Computed values

Crystal; Symmetry; Method; Result
LaAuSb2; P4/nmm; r²SCAN+rVV10; formation energy -0.9 eV/atom
Na5Fe3F14; P21/c; HSE; calculated energy gap 4.7 eV
ScHf2Ir4Zn; R-3m; r²SCAN; "reflectivity at 450 nm 40 %; reflectivity at 550 nm 40 %; reflectivity at 633 nm 46 %; reflectivity at 650 nm 47 %"
ZnInGa6; P4/mmm; r²SCAN; "CIELAB lightness L* 97; a* value 0.00; CIELAB b* (+ yellow, − blue) 0.00; C* value in CIELAB color space 0.00"
C9H12O3S; P21; r²SCAN+rVV10; "zz component of the S electric-field-gradient tensor in its principal axis system 16.1 ×10²¹ V/m²; S quadrupolar asymmetry parameter ηQ 0.57; modulus of the sulfur nuclear quadrupole coupling e²Qq/h 27.0 MHz; highest NQR transition frequency for S 14.2 MHz"
cobalt manganite (CoMn2O4); P41; HSE; calculated direct band gap 1.89 eV
Rb3Li2ScF9; P-3m1; r²SCAN; total magnetic moment per atom 0.1 μB/atom
CsLiSeCl6; P312; r²SCAN+rVV10; valence-band separation Ev1 − Ev2 0.23 eV